Simulation summary

Within r2SCAN+rVV10, the Al-terminated LiAlO₂ (101)/TiN (001) interface is found to have a spacing of 1.86 Å.
Within r2SCAN+rVV10, the baddeleyite-type ZrO₂ (111)/Sb (0001) interface is found to have a spacing of 2.56 Å.